First-principles data

three-step thermal Mo ALD on Mo(110) (cyclopentadienylmolybdenum tricarbonyl hydride, then HI, then H2), doses: 10 Pa for 2 s then 100 Pa for 10 s then 100 Pa for 10 s, with 5 s purges | a mean-field microkinetic model on optB88-vdW//rev-vdW-DF2 (worse than guessing on published processes) (remark: this model missed its lab check; the model has no sink for the precursor's carbon, so any that stays limits growth; no growth of Mo, with solid MoC favoured; that may be false, as this functional puts deposition too far uphill) | net Mo deposition per ALD cycle at 200 °C: 0.00 atoms/nm²
hydroxylated α-Al2O3(0001), with 15.3 bridging OH per nm², reaction O-H* + O-WF5* → (O)2WF4* + HF (later ligand exchange; following O-H* + WF6 → O-WF5* + HF; the grafted W is bonded to one O of the surface), 1.37 nm² cell | r2SCAN+rVV10 (remark: this method missed its lab check on barriers) | reaction barrier: 1.21 eV | E_a,rev (from adsorbed products): 1.57 eV
rutile TiO2 with 1 Bi for Ti and 1 interstitial H in 8 formula units, lowest arrangement found, stress-free, space group P1 | HSE06 on r2SCAN+rVV10 geometries (remark: not checked against measurements) | calculated energy band gap: 2.79 eV
removal of one oxygen atom from an isolated HONO molecule to leave N(OH), parent molecule: nitrous acid | B2GP-PLYP-D3(BJ)//ωB97X-D3(BJ) (remark: not checked against measurements) | bond cleavage energy at 0 K: 5.30 eV
Be–Rb pair (neutral atoms, isolated), lowest electronic state obtained, classical binary collision, repulsive part of the potential only, energy in the centre-of-mass frame | scalar-relativistic MP2 (remark: not checked against measurements) | momentum-transfer cross section at 100 eV: 2.44 Å² | momentum-transfer cross section at 300 eV: 1.21 Å² | momentum-transfer cross section at 1000 eV: 0.507 Å² | momentum-transfer cross section at 3000 eV: 0.193 Å²
Mo(NH2)F5* rearrangement to Mo(HF)(NH)F4* over Mo/N-terminated β-Mo2N(001) | rev-vdW-DF2 (remark: this method puts whole depositions too far uphill; a bond is so stretched that an adsorbate may be little more than its pieces) | ΔE_r (each adsorbed species calculated separately): 1.09 eV
CsCl-type IrAl(110) with 4.0 Cl atoms per nm², deposited at random and annealed, mean of 2 samples, 101 Å² surface cell | PBEsol + SOC + Boltzmann transport (remark: the same calculation in r2SCAN missed its lab check on pure metals; a wider cell would probably scatter more) | diffuse scattering fraction 1 - p (0 for specular scattering): 0.369 | dρ/d(1/t) per surface in the thick-film limit, averaged over transport directions: 16.00 μΩ cm nm | resistivity increase due to surface scattering times film thickness, per surface, for thick films carrying current along [001]: 10.82 μΩ cm nm | resistivity increase due to surface scattering times film thickness, per surface, for thick films carrying current along [1-10]: 21.02 μΩ cm nm
cubic NTi (Fm-3m), Li_Ti | r2SCAN (remark: not checked against measurements) | defect formation energy of dissolved Li, chemical potentials fixed by bulk Li and bulk Ti: 1.22 eV
gaseous W(C6H6)2⁺, doublet, cation of: bis(benzene)tungsten | ωB97X-D3(BJ) | zero-point energy E_ZP: 5.636 eV
W at a (20-21)[1-210] STGB in hcp Ru, occupying Ru lattice sites, 4.18 solutes per nm² | PBEsol + Landauer transport (remark: the same calculation in r2SCAN missed its lab check on pure metals' clean boundaries; may not be converged) | change in specific resistance relative to the clean grain boundary: 0.091 fΩ m² | areal resistance: 0.563 fΩ m² | mean reflection coefficient for electrons: 45.7 % | G/A (Landauer): 0.8115 ×10¹⁵ S/m²
Pca21 Y:ZrO2 (6.25% Y on the cation sublattice, 1.56% compensating V_O on the O sublattice, dopants filling adjacent (001) cation planes in sequence), stress: 0, cell: Zr30Y2O63, polarization switching: homogeneous, path: via tetragonal | PBEsol (remark: not checked against measurements) | ferroelectric switching energy barrier: 20.6 meV per formula unit | relative energy of the reversed state (initial state = 0, dopants not redistributed): 6.4 meV per formula unit
gaseous ZrHF2, name: difluorohydridozirconium | binary-encounter-Bethe (BEB) theory on Hartree-Fock orbitals with an ωB97M-V threshold (remark: not checked against measurements; Hartree-Fock's electronic state may differ from DFT's) | peak electron-impact TICS: 6.40 Å² | incident electron energy at maximum ionization cross section: 92 eV
gaseous FeH(CO)3⁺, cation of: tricarbonylhydridoiron | ωB97M-V//ωB97X-D3(BJ) | ground-state 2S + 1 value: 3
the gas-phase reaction Bi(OEt)3 + H2O → Bi(OH)(OEt)2 + EtOH | PBE0-D3(BJ) | absolute wavenumber of the transition state's imaginary normal mode: 690 cm-1 | interatomic distance between oxygen and hydrogen in the transition state, for the bond that breaks: 1.290 Å | interatomic distance between bismuth and oxygen in the transition state, for the bond that breaks: 2.290 Å | O-H distance of the forming bond at the TS: 1.136 Å | Bi-O distance of the forming bond at the TS: 2.298 Å
bare CoSi2(111), ending in a Si-Co-Si trilayer, O atom (in C5MoO5; bonded to C; one of 5 alike) of reacted Mo(CO)6 (split into C5MoO5 (on Co and Si) and CO (on Co)), coverage 0.91 per nm² | RPBE ΔSCF on r2SCAN+rVV10 geometries (remark: its lab check passed, but had no case like this; other products may be lower; a charge-transfer final state, so the main line may lie higher) | O 1s core-level binding energy relative to E_F (calibrated against one experimental peak): 532.46 eV
solid Rh(hfac)3, hypothetical molecular crystal isostructural with its chromium counterpart, space group P21/c, 4 formula units per primitive cell | r2SCAN+rVV10//rev-vdW-DF2 (remark: the same calculation in rev-vdW-DF2 missed its lab check on differences between like compounds) | static sublimation energy without vibrational contributions: 155.0 kJ mol⁻¹ | heat of sublimation at 298 K (approximated as static energy − 2RT): 150.0 kJ mol⁻¹
monoclinic (P21/c) Hf0.5Zr0.5O2 with Ga on 6.25% of the cation sites and compensating vacancies on 1.56% of the O sites, clamped to the polar phase's (001) plane at 0% biaxial strain, in its own lowest orientation, one quasi-random Hf15Zr15Ga2O63 cell | r2SCAN+rVV10 | effective coordination of Ga atoms: 5.2 | d_mean(Ga), bond length: 1.993 Å | effective coordination of Hf atoms: 6.6 | d_mean(Hf), bond length: 2.124 Å | effective coordination of Zr atoms: 6.6 | d_mean(Zr), bond length: 2.132 Å
Bi adsorbed on free-standing single-layer 2H-WS2 | HSE06 (remark: not checked against measurements) | formation energy for q = 0 with μ_Bi = E(bulk Bi): 2.26 eV
gas-phase DEA channel SiCl2(NH3) + e⁻ → SiCl(NH3)⁻ (as loosely bound fragments) + Cl | ωB97M-V//ωB97X-D3(BJ) (remark: not checked against measurements) | reaction threshold energy from thermochemistry at 0 K: 4.06 eV
amorphous phase of In-Ga-Zn-O with 1:3:2 cation stoichiometry, O atom (bonded to 1 In and 2 Ga at 1.83 to 2.19 Å), quenched, defect-free, sample ID 4 | HSE06 on r2SCAN geometries (remark: such values missed their lab check; a learned potential made the glass) | ¹⁷O quadrupolar coupling constant C_Q: 5.81 MHz
Al0.75Sc0.25N in the NaCl (B1) structure containing 8.33% yttrium on the metal sites, zero pressure, one Al32Sc12Y4N48 SQS | LDA (remark: the same calculation in r2SCAN+rVV10 missed its lab check) | total energy difference with respect to the wurtzite phase: 85.4 meV per formula unit
WO(OH)Cl2 on W(110) | RPBE//rev-vdW-DF2 (remark: the same calculation in rev-vdW-DF2 missed its lab check; some starts fell apart, so it may be short-lived) | reaction energy to form it from solid tungsten and gaseous HCl, H2O and H2: -3.46 eV
C (Fd-3m), Cd on C's site, with the pure elements as reservoirs | HSE06 (remark: not checked against measurements) | formation energy (E_F = E_g/2): 15.88 eV | energetically most favorable charge state, Fermi level halfway between VBM and CBM: -1 e | formation energy in the +1 charge state with the Fermi level at the valence band maximum: 14.40 eV | formation energy in the 0 charge state with the Fermi level at the valence band maximum: 16.02 eV | formation energy in the -1 charge state with the Fermi level at the valence band maximum: 18.53 eV
polar Pca2₁ HfO2 with cation-site V and anion-site N fractions of 6.25% and 3.12% respectively, zero pressure, one Hf30V2O62N2 SQS | HSE06 (remark: not checked against measurements) | calculated energy band gap (counting any defect levels): 3.88 eV